{"compound": "BiSbSeTe2", "system": "sheet, bilayer, 180° twist, Te on top of Te", "method": "HSE06@PBE", "theoretical minimum vertical band gap [eV]": 0.790}
{"compound": "SnBiSbS4", "system": "sheet", "method": "PBE0@PBE", "theoretical minimum vertical band gap [eV]": 1.727}
{"compound": "InGaSSe", "system": "sheet, two layers, turned 180°, S over Se", "method": "vdW-DF2", "theoretical minimum vertical band gap [eV]": 1.374}
{"compound": "WSSe", "system": "sheet, 2L, parallel, top-layer Se over bottom-layer S", "method": "LDA (VWN)", "theoretical minimum vertical band gap [eV]": 1.178}
{"compound": "PbI2", "system": "sheet, two layers, parallel, I over I", "method": "r2SCAN+D3(BJ)", "theoretical minimum vertical band gap [eV]": 3.057}
{"compound": "InGaSeTe", "system": "sheet, 2L, parallel, top-layer Te over bottom-layer In", "method": "optB88-vdW", "theoretical minimum vertical band gap [eV]": 1.021}
{"compound": "SnSSe", "system": "sheet, 2L, parallel, top-layer Se over bottom-layer Sn", "method": "DFT (LDA)", "theoretical minimum vertical band gap [eV]": 0.917}
{"compound": "BP (boron phosphide)", "system": "sheet, bilayer, 0° twist, B at the hollow site", "method": "DFT (LDA)", "theoretical minimum vertical band gap [eV]": 0.731}
{"compound": "GaSe", "system": "sheet, two layers, turned 180°, Se over Ga", "method": "DFT-HSE06", "theoretical minimum vertical band gap [eV]": 2.534}
{"compound": "PtSe2 (platinum diselenide)", "system": "sheet, parallel bilayer, Se-on-Se stacking", "method": "WC", "theoretical minimum vertical band gap [eV]": 0.978}
{"compound": "SnSe2", "system": "sheet, two layers, turned 180°, Se over Se", "method": "PBE+D3(BJ)", "theoretical minimum vertical band gap [eV]": 0.962}
{"compound": "CuI (copper(I) iodide)", "system": "sheet, 2L, parallel, top-layer I over bottom-layer Cu", "method": "revPBE+D3(BJ)", "theoretical minimum vertical band gap [eV]": 1.879}
{"compound": "SnS2", "system": "sheet, two layers, parallel, S over a deeper S", "method": "HSE06+D3(BJ)", "theoretical minimum vertical band gap [eV]": 2.604}
{"compound": "WSeTe", "system": "sheet, two monolayers stacked with a 180° twist, tellurium over hollow sites", "method": "HSE06@PBE", "theoretical minimum vertical band gap [eV]": 1.460}
{"compound": "BiSbTe3", "system": "sheet, 2L, parallel, top-layer Te over bottom-layer Sb", "method": "r2SCAN+D4", "theoretical minimum vertical band gap [eV]": 0.769}
{"compound": "SiSSe", "system": "sheet, parallel bilayer, Se-on-Se stacking", "method": "PBE+D3(BJ)", "theoretical minimum vertical band gap [eV]": 1.222}
{"compound": "SnO2 (tin dioxide)", "system": "sheet, bilayer, 180° twist, O on top of O", "method": "HSEsol", "theoretical minimum vertical band gap [eV]": 4.354}
{"compound": "WSe2 (tungsten diselenide)", "system": "sheet, two monolayers stacked with a 180° twist, selenium above tungsten", "method": "HSE06@PBE", "theoretical minimum vertical band gap [eV]": 2.224}
{"compound": "MoSe2 (molybdenum diselenide)", "system": "sheet, bilayer, 0° twist, Se at the hollow site", "method": "GLLB-SC", "theoretical minimum vertical band gap [eV]": 1.965}
{"compound": "InGaS2", "system": "sheet, two monolayers stacked with a 180° twist, sulfur above gallium", "method": "r2SCAN+D3(BJ)", "theoretical minimum vertical band gap [eV]": 1.898}
{"compound": "InSe (indium monoselenide)", "system": "sheet, parallel bilayer, Se-on-Se stacking", "method": "PBE+D3(BJ)", "theoretical minimum vertical band gap [eV]": 1.270}
{"compound": "CdBr2", "system": "sheet, two layers, parallel, Br over a deeper Br", "method": "PBE+D3(BJ)", "theoretical minimum vertical band gap [eV]": 3.064}
{"compound": "InGaTe2", "system": "sheet, two monolayers stacked with a 180° twist, tellurium over hollow sites", "method": "PBEsol+D3", "theoretical minimum vertical band gap [eV]": 0.842}
{"compound": "BeSiCS", "system": "sheet, two monolayers stacked with a 180° twist, sulfur above carbon", "method": "PBEsol+D3(BJ)", "remark": "doubtful: the gap is so narrow that the bands may be crossed or inverted", "theoretical minimum vertical band gap [eV]": 1.477}
{"compound": "MoTe2 (molybdenum ditelluride)", "system": "sheet, two monolayers stacked with a 180° twist, tellurium over hollow sites", "method": "DFT (LDA)", "theoretical minimum vertical band gap [eV]": 1.175}
{"compound": "BiSbSe2Te", "system": "sheet, two monolayers stacked with a 180° twist, selenium above antimony", "method": "HSEsol", "theoretical minimum vertical band gap [eV]": 0.944}
{"compound": "GeBi2SeTe3", "system": "sheet", "method": "r2SCAN+rVV10", "theoretical minimum vertical band gap [eV]": 0.978}
{"compound": "WTe2 (tungsten ditelluride)", "system": "sheet", "method": "DFT-HSE06", "remark": "doubtful: the step to a band edge, which was taken from another method's bands, may not hold here", "theoretical minimum vertical band gap [eV]": 1.626}
{"compound": "Al2TeSe", "system": "sheet, two monolayers stacked with a 180° twist, selenium above tellurium", "method": "HSE06@PBE", "theoretical minimum vertical band gap [eV]": 2.467}
{"compound": "GaS", "system": "sheet, two layers, parallel, S over Ga", "method": "PBE+D3(BJ)", "theoretical minimum vertical band gap [eV]": 2.156}
{"compound": "HfSTe", "system": "sheet", "method": "LDA (VWN)", "remark": "doubtful: the gap is so narrow that the bands may be crossed or inverted", "theoretical minimum vertical band gap [eV]": 0.561}
{"compound": "BiSbSe3", "system": "sheet, bilayer, parallel stacking, Se above subsurface Se", "method": "DFT-HSE06", "theoretical minimum vertical band gap [eV]": 0.742}